First-principles data

Task: estimate the RPBE on r2SCAN geometries result for osmium diffusion by exchange with a vacancy in columbium carbide (#225) (Nb-site substitutional–vacancy pair, vacancy also on the Nb site) (remark: not checked against measurements; the ideal crystal is unstable in this method).
Answer: vacancy–solute binding energy, positive for attraction 0.30 eV

Task: estimate the PBEsol on r2SCAN geometries result for antimony diffusion by exchange with a vacancy in ruthenium monoaluminide (#221) (Al-site substitutional–vacancy pair, vacancy also on the Al site) (remark: not checked against measurements; a structure wasn't relaxed in its final electronic state; the vacancy wasn't relaxed in its final electronic state; in the lowest pair an atom of Ru has filled the Al vacancy and left its own site empty).
Answer: vacancy–solute binding energy, positive for attraction 0.27 eV